r²SCAN gives Y3GaSe6 (space group Cmc21) (remark: doubtful) a hole mass (harmonic mean over directions) of 0.626 m_e.
PBEsol gives B5P2AsBiSb (space group P1) a hole mass (harmonic mean over directions) of 0.345 m_e, a shear modulus (Hill average) of 113.8 GPa, a Young's modulus (Hill average) of 264.4 GPa, a highest zone-centre vibration of the computed cell of 748.0 cm⁻¹, an energy of mixing from B5P2AsSb2 and B5P2AsBi2 in the P1 structure of 0.261 meV/atom and a Poisson's ratio (Hill average) of 0.161.
TASK predicts that CsRbAg2S6 (space group C2) has a hole mass (harmonic mean over directions) of 3.568 m_e.
BEEF-vdW predicts that Rb2CdCl2Br2 (space group I4/mmm) (remark: doubtful) has a hole mass (harmonic mean over directions) of 5.755 m_e.
PBEsol gives K2PbMo2O8 (space group R-3m) a hole mass (harmonic mean over directions) of 0.989 m_e.
r²SCAN predicts that CsRhSe2 (space group R-3m) (remark: doubtful) has a hole mass (harmonic mean over directions) of 0.958 m_e.
rVV10 predicts that Na2PdCl6 (space group R-3) (remark: doubtful) has a hole mass (harmonic mean over directions) of 1.306 m_e.
r²SCAN gives LiTlZnSe2 (space group C2/m) a hole mass (harmonic mean over directions) of 0.740 m_e.
r²SCAN gives Cd4Mg3ZnO8 (space group P1) (remark: doubtful) a hole mass (harmonic mean over directions) of 0.753 m_e.
PBEsol predicts that CsInBr3 (space group R-3) has a hole mass (harmonic mean over directions) of 0.526 m_e.
mTASK gives BaCaZnN2 (space group I4mm) (remark: doubtful) a hole mass (harmonic mean over directions) of 0.876 m_e.
r²SCAN gives MgAg2SiTe4 (space group I-42m) a hole mass (harmonic mean over directions) of 0.281 m_e.
SG4 gives SnTeS4 (space group C2/m) a hole mass (harmonic mean over directions) of 0.632 m_e.
r2SCAN+rVV10 predicts that a sheet of MgMn2O8 (space group P-3m1) (2 layers) (remark: doubtful) has a hole mass (harmonic mean over directions) of 2.144 m_e.
r²SCAN predicts that CsZnTlF4 (space group Fmm2) has a hole mass (harmonic mean over directions) of 1.715 m_e.
r²SCAN gives Ga3Al2As3Sb2 (space group Cm) a hole mass (harmonic mean over directions) of 0.157 m_e.
PBEsol gives Mg2ZnSnSe4 (space group I-42m) a hole mass (harmonic mean over directions) of 0.665 m_e, an elastic constant C11 of 63.31 GPa, an elastic constant C12 of 43.68 GPa, an elastic constant C13 of 42.26 GPa, an elastic constant C33 of 43.59 GPa and an elastic constant C44 of 3.01 GPa.
LDA predicts that SnGe3S4Se4 (space group P222) has a hole mass (harmonic mean over directions) of 6.830 m_e and an energy of mixing from SnSSe and GeSSe in the Pccm structure of 4.440 meV/atom.
PBEsol predicts that Mg2NiPdO6 (space group R3) (remark: doubtful: two programs disagree under PBEsol) has a hole mass (harmonic mean over directions) of 3.871 m_e.
TPSS gives OsGe (space group P213) a hole mass (harmonic mean over directions) of 1.272 m_e and a median energy of the optical transitions of 2.214 eV.
optB88-vdW gives a sheet of MoSSe (space group R3m) (1 layer) (remark: doubtful) a hole mass (harmonic mean over directions) of 3.844 m_e.
TASK gives a free-standing 2D crystal of TaO2I (space group Cmcm) (2 monolayers) a hole mass (harmonic mean over directions) of 0.702 m_e.
PBEsol predicts that ordered Sn0.5Si0.5O2 (space group C2221) (remark: doubtful) has a hole mass (harmonic mean over directions) of 3.866 m_e.
TM gives ScZrTaO6 (space group P42nm) a hole mass (harmonic mean over directions) of 2.052 m_e.
r2SCAN+D3(BJ) predicts that a free-standing 2D crystal of In5Ga3Te4Se4 (space group Cm) (layer number N = 1) has a hole mass (harmonic mean over directions) of 0.804 m_e.
LAK predicts that CdAl4As4Se (space group R3m) has a hole mass (harmonic mean over directions) of 0.353 m_e.
r2SCAN+D3(BJ) gives a free-standing 2D crystal of BaSe2O5 (space group C2/c) (2 monolayers) a hole mass (harmonic mean over directions) of 3.437 m_e.
PBEsol gives KRbSn2S3 (space group R-3m) (remark: doubtful) a hole mass (harmonic mean over directions) of 0.279 m_e.
LAK gives ZnAlAsSe (space group R3m) a hole mass (harmonic mean over directions) of 0.312 m_e.
r²SCAN gives BaBF5 (space group Amm2) (remark: doubtful) a hole mass (harmonic mean over directions) of 3.691 m_e.
LDA predicts that Ca2WO5 (space group C2) (remark: doubtful) has a hole mass (harmonic mean over directions) of 2.294 m_e.
rVV10 gives a free-standing 2D crystal of InGaSe3 (space group P21/m) (3 monolayers) a hole mass (harmonic mean over directions) of 0.432 m_e.